Calculated properties

r2SCAN+rVV10 predicts that the band of the S-H stretch of weakly hydrogen-bonded SH bonded to Mo (one mode per cell) at the reacting site after the step O-MoOCl3* + H2S → O-MoOCl2(SH)* + HCl (earlier: MoOCl4 binds at O-H and loses Cl as HCl) on α-cristobalite SiO2(101) surface with 4.9 single silanol groups per nm² (1.6 nm² cell) (remark: the product may have lower forms) has a mean length of the stretching bonds of 1.348 Å, a Cartesian force constant between the bond's two atoms (along the bond) of 24.2 eV/Å² and a hydrogen-bond length from H to O of 2.44 Å.

rev-vdW-DF2 gives the band of the C-H stretch of CH3 bonded to Ru and Si (the higher in wavenumber of 2 such; 2 modes per cell) at the reacting site before the step SiMe3* → SiMe2* + Me* (earlier: SiMe3(NMe2) dissociates at its bond to NMe2) on bare Ru(0001) (1.0 nm² cell) a mean length of the stretching bonds of 1.103 Å.

r2SCAN+rVV10 gives the band of the B-B stretch of BH2 bonded to B (mixed with the skeletal bend at Si bonded to B and three Si; one mode per cell) at the reacting site after the step Si-H* + B2H6 → Si-B2H5* + H2 on H-passivated Si(100)-2×1 surface made up of H–Si–Si–H dimers (1.2 nm² cell) (remark: the product may have lower forms) a mean length of the stretching bonds of 1.762 Å, a Cartesian force constant between the bond's two atoms (along the bond) of 8.6 eV/Å² and a share of the named motion in the band of 57 %.

rev-vdW-DF2 predicts that the band of the S-H stretch of weakly hydrogen-bonded SH2 bonded to Zn (the 2nd highest in wavenumber of 3 such; one mode per cell) at the reacting site before the step S-H* + SiMe3(NMe2) → S-SiMe3* + HNMe2 on sphalerite-type ZnS(110) with a 2:1 mix of molecular and dissociated (SH + H) H2S, totaling one molecule per surface Zn (1.2 nm² cell) has a mean length of the stretching bonds of 1.380 Å.

rev-vdW-DF2 gives the band of the antisymmetric N-H stretch of NH2 bonded to Si (the lower in wavenumber of 2 such; one mode per cell) at the reacting site after the step N-H* + SiMe3(NMe2) → N-SiMe3* + HNMe2 on amorphous Si3N4 with 4.3 NH2 and 4.3 NH per nm² (1.2 nm² cell) (remark: one small patch, and a learned potential made the glass; the product may have lower forms) a mean length of the stretching bonds of 1.025 Å.

PBEsol gives the band of the W-F stretch of F bonded to W (the lower in wavenumber of 2 such; one mode per cell) at the reacting site after the step O-H* + O-WF5* → (O)2WF4* + HF (earlier: WF6 binds at O-H and loses F as HF) on OH-terminated amorphous InGaZnO4 (6.9 OH nm⁻²) (1.2 nm² cell) (remark: one small patch, and a learned potential made the glass; the product may have lower forms) a mean length of the stretching bonds of 1.906 Å.

rev-vdW-DF2 predicts that the band of the symmetric C-H stretch of CH3 bonded to O (one mode per cell) at the reacting site before the step OMe* + H* → MeOH (earlier: MeOH dissociates at a bond to H) on bare Mo(110) (1.1 nm² cell) has a mean length of the stretching bonds of 1.102 Å.

PBEsol predicts that the band of the Mo-Cl stretch of Cl bonded to Mo (one mode per cell) at the reacting site after the step MoO2Cl2 → MoO2Cl* + Cl* on bare bixbyite In2O3(111) (1.8 nm² cell) (remark: other bonds also changed, which the equation doesn't show; the product may have lower forms) has a mean length of the stretching bonds of 2.242 Å.

rev-vdW-DF2 predicts that the band of the C-H stretch of CH3 bonded to N (the 3rd highest in wavenumber of 3 such; one mode per cell) at the reacting site after the step Hf(NMe2)4 → Hf(NMe2)3* + NMe2* on bare Ge(100), with buckled dimers (p(2×2)) (1.3 nm² cell) (remark: the product may have lower forms) has a mean length of the stretching bonds of 1.116 Å.

r2SCAN+rVV10 predicts that the band of the symmetric Mo-F stretch of F bonded to Mo (one mode per cell) at the reacting site before the step O-H* + (O)2MoF4* → (O)3MoF3* + HF (earlier: MoF6 binds at O-H and loses F as HF, then the grafted group loses F as HF to another O-H) on hydroxylated α-Al2O3(0001) (15.3 bridging OH/nm²) (1.4 nm² cell) has a mean length of the stretching bonds of 1.890 Å and a Cartesian force constant between the bond's two atoms (along the bond) of 17.8 eV/Å².

r2SCAN+rVV10 gives the band of the O-H stretch of weakly hydrogen-bonded OH bonded to Hf and two La (one mode per cell) at the reacting site after the step O-H* + O-HfCl3* → (O)2HfCl2* + HCl (earlier: HfCl4 binds at O-H and loses Cl as HCl) on hydroxylated h-La2O3(0001) slab carrying 10.0 OH groups per nm² (1.2 nm² cell) (remark: one of several forms of this termination; the product may have lower forms) a mean length of the stretching bonds of 0.968 Å, a Cartesian force constant between the bond's two atoms (along the bond) of 46.9 eV/Å² and a hydrogen-bond length from H to O of 2.29 Å.

rev-vdW-DF2 gives the band of the antisymmetric N-C stretch of CH3 bonded to N (mixed with the rock of CH3 bonded to N; the higher in wavenumber of 2 such; one mode per cell) at the reacting site after the step SiMe3* → SiMe2* + Me* (earlier: SiMe3(NMe2) dissociates at its bond to NMe2) on clean Ir(111) (1.0 nm² cell) (remark: the product may have lower forms) a mean length of the stretching bonds of 1.474 Å.

rev-vdW-DF2 predicts that the band of the Mo-O stretch of O bonded to Mo and Ti (the higher in wavenumber of 2 such; one mode per cell) at the reacting site after the step MoO2Cl2 → MoO2Cl* + Cl* on bare TiN(100) (1.2 nm² cell) (remark: the product may have lower forms) has a mean length of the stretching bonds of 1.799 Å.

r2SCAN+rVV10 gives the band of the Mo-Cl stretch of Cl bonded to Mo (one mode per cell) at the reacting site before the step MoO2Cl* → MoO2* + Cl* (earlier: MoO2Cl2 dissociates at its bond to Cl) on bare W(110) (1.1 nm² cell) (remark: other bonds also changed, which the equation doesn't show) a mean length of the stretching bonds of 2.292 Å and a Cartesian force constant between the bond's two atoms (along the bond) of 11.7 eV/Å².

PBEsol predicts that the band of the symmetric Mo-O stretch of O bonded to Hf and Mo (one mode per cell) at the reacting site before the step O-MoO2Cl* + H2O → O-MoO2(OH)* + HCl (earlier: MoO2Cl2 binds at O-H and loses Cl as HCl) on hydroxylated monoclinic HfO2(-111), with 2.3 terminal OH and 2.3 bridging OH per nm² (1.3 nm² cell) has a mean length of the stretching bonds of 1.762 Å.

r2SCAN+rVV10 predicts that the band of the symmetric Mo-Cl stretch of Cl bonded to Cu and Mo (one mode per cell) at the reacting site after the step MoOCl4 → MoOCl3* + Cl* on bare Cu(111) (0.9 nm² cell) (remark: the product may have lower forms) has a mean length of the stretching bonds of 2.424 Å, a Cartesian force constant between the bond's two atoms (along the bond) of 5.9 eV/Å² and a share of the named motion in the band of 79 %.